Calculated properties

1. LaMgIr2Ge2 [P-3m1]: DFT (r2SCAN) average QTAIM charge of La 1.64 e, average QTAIM charge of Mg 1.63 e, average QTAIM charge of Ir -1.55 e, average QTAIM charge of Ge -0.09 e
2. triclinic Ba$_2$Sn$_8$Bi [P-1]: DFT (r2SCAN) average QTAIM charge of Ba 1.19 e, average QTAIM charge of Sn -0.27 e, average QTAIM charge of Bi -0.25 e
3. orthorhombic (NH$_4$)(N$_3$) (ammonium azide) [Pmna]: r2SCAN+rVV10 average QTAIM charge of N -0.50 e, average QTAIM charge of H 0.50 e
4. rhombohedral NaLiHg$_2$F$_6$ [R-3]: DFT (r2SCAN) average QTAIM charge of Na 0.89 e, average QTAIM charge of Li 0.92 e, average QTAIM charge of Hg 1.31 e, average QTAIM charge of F -0.74 e
5. tetragonal La$_2$Sc$_2$CBi$_2$ [I4/mmm]: r2SCAN+rVV10 average QTAIM charge of La 1.36 e, average QTAIM charge of Sc 1.55 e, average QTAIM charge of C -2.18 e, average QTAIM charge of Bi -1.82 e
6. monoclinic Hg$_4$SiSe$_6$ [Cc]: r2SCAN+rVV10 average QTAIM charge of Hg 0.45 e, average QTAIM charge of Si 2.28 e, average QTAIM charge of Se -0.68 e
7. monoclinic RbCrUO$_6$ [P2$_1$/c]: r2SCAN+U average QTAIM charge of Rb 0.91 e, average QTAIM charge of Cr 2.12 e, average QTAIM charge of U 3.08 e, average QTAIM charge of O -1.02 e
8. orthorhombic Pd$_2$VTe$_6$ [Pnnm]: r2SCAN+rVV10 average QTAIM charge of Pd -0.15 e, average QTAIM charge of V 1.10 e, average QTAIM charge of Te -0.13 e
9. monoclinic MnInSn$_2$S$_5$ [P2$_1$]: r2SCAN+rVV10 average QTAIM charge of Mn 1.17 e, average QTAIM charge of In 1.44 e, average QTAIM charge of Sn 1.06 e, average QTAIM charge of S -0.95 e
10. trigonal Ba$_6$N$_3$Br$_2$Cl [P-3m1]: r2SCAN+rVV10 average QTAIM charge of Ba 1.35 e, average QTAIM charge of N -1.86 e, average QTAIM charge of Br -0.82 e, average QTAIM charge of Cl -0.85 e
11. FrZnBr3 [C2/m]: r2SCAN+rVV10 average QTAIM charge of Fr 0.87 e, average QTAIM charge of Zn 1.01 e, average QTAIM charge of Br -0.63 e
12. C4H12O3P2 [C2/c]: r2SCAN+rVV10 average QTAIM charge of C -0.79 e, average QTAIM charge of H 0.08 e, average QTAIM charge of P 3.42 e, average QTAIM charge of O -1.55 e